Calculated properties

crystal  space group  method  remark  current spin polarization along the optimal direction [%]  max. AM spin splitting [eV]  average altermagnetic spin splitting [eV]
SrV2O5  P212121  r2SCAN+U  not an altermagnet  0.00  0.00  0.000